Computed values

## Zn2ZrTiN4 (Pc)
DFT (r2SCAN) results
E$_{form}$: -1.1 eV/atom

## tetragonal O6 Pd1 Sn2 (P4$_{2}$/mnm)
DFT (r2SCAN) results
E$_{form}$: -1.4 eV/atom

## tetragonal Ge1 Nb1 Zr1 (I4/mmm)
DFT-PBEsol results
E$_{form}$: -0.8 eV/atom

## Ca3N (P-3m1)
DFT-PBEsol results
E$_{form}$: -0.6 eV/atom

## monoclinic Ge2 O7 Y2 (C2/m)
DFT (r2SCAN) results
E$_{form}$: -2.8 eV/atom

## trigonal Mo1 W5 (P$\bar{3}$m1)
r2SCAN+rVV10 results
E$_{form}$: 0.0 eV/atom

## rhombohedral Ge1 Ni4 Te2 (R$\bar{3}$m)
DFT-PBEsol results
E$_{form}$: -0.3 eV/atom

## monoclinic Ge5 O20 Si2 Sn3 (P2)
DFT (r2SCAN) results
E$_{form}$: -2.0 eV/atom

## triclinic Mo7 O24 W1 (P1)
r2SCAN+U results
E$_{form}$: -1.9 eV/atom

## rhombohedral Au1 S2 Y1 (R$\bar{3}$m)
DFT (r2SCAN) results
E$_{form}$: -1.5 eV/atom

## PbPtS3 (Pnma)
r2SCAN+rVV10 results
E$_{form}$: -0.5 eV/atom

## monoclinic C3 Cl1 Sr1 (P2$_{1}$/m)
DFT (r2SCAN) results
E$_{form}$: -0.9 eV/atom

## rhombohedral Al9 Ba1 Bi2 Sb7 Te1 (R3m)
r2SCANh results
E$_{form}$: -0.4 eV/atom

## cubic Cu12 O16 Ti5 (I23)
hybrid DFT (HSE06) results
E$_{form}$: -1.6 eV/atom

## orthorhombic Nb1 O4 Sc1 (P2$_{1}$2$_{1}$2)
DFT (r2SCAN) results
E$_{form}$: -3.3 eV/atom

## tetragonal Al1 Rh4 Sc2 Y1 (P4/mmm)
DFT (r2SCAN) results
E$_{form}$: -1.0 eV/atom

## Sc6TeO12 (R-3)
DFT (r2SCAN) results
E$_{form}$: -3.3 eV/atom

## orthorhombic La1 Pt1 (Cmcm)
DFT (r2SCAN) results
E$_{form}$: -1.3 eV/atom
expt.: formation enthalpy -199 kJ/mol (298 K, high temperature calorimetry)

## orthorhombic Ca1 O5 Sn2 (Cmcm)
DFT (r2SCAN) results
E$_{form}$: -2.2 eV/atom

## orthorhombic Ba1 O48 Pb14 Sn1 Ti16 (Pmm2)
DFT (r2SCAN) results
E$_{form}$: -2.6 eV/atom

## orthorhombic Mg1 N3 Zr2 (Cmmm)
DFT (r2SCAN) results
E$_{form}$: -1.7 eV/atom

## hexagonal B6 Mg2 Si1 (P6/mmm)
DFT (r2SCAN) results
E$_{form}$: 0.1 eV/atom

## MoO$_{3}$-II (P2$_{1}$/m)
r2SCAN+U results
E$_{form}$: -1.9 eV/atom
expt.: MoO3 (orthorhombic MoO3 type, Pnma): formation enthalpy -180.3 kcal/mol (298 K)

## orthorhombic Ge1 Mn1 O4 (Cmmm)
DFT (r2SCAN) results
E$_{form}$: -1.9 eV/atom

## tetragonal Br3 O1 Ta1 (I4/mmm)
DFT (r2SCAN) results
E$_{form}$: -1.6 eV/atom

## trigonal Ag1 Li3 Pb2 Te4 (P3m1)
r2SCAN+rVV10 results
E$_{form}$: -0.7 eV/atom

## tetragonal Be2 Hf2 In1 Ir5 (P4/mbm)
DFT (r2SCAN) results
E$_{form}$: -0.8 eV/atom

## orthorhombic Al2 O3 (Cmc2$_{1}$)
hybrid DFT (HSE06) results
E$_{form}$: -3.1 eV/atom
expt.: Al2 O3 (phase not stated): formation enthalpy -1676 kJ/mol (298.15 K)

## orthorhombic In1 P1 Si2 (Pmn2$_{1}$)
r2SCANh results
E$_{form}$: -0.2 eV/atom

## triclinic B3 Be2 C2 N7 (P1)
rev-vdW-DF2 results
E$_{form}$: -0.8 eV/atom

## orthorhombic F7 O1 P1 (Amm2)
r2SCAN+rVV10 results
E$_{form}$: -1.9 eV/atom

## orthorhombic Au2 Cd1 Pd3 (Cmmm)
DFT (r2SCAN) results
E$_{form}$: -0.3 eV/atom